DFT-HSE06 predicts that TaNbO5 (space group P21/m) has a theoretical minimum vertical band gap of 4.336 eV.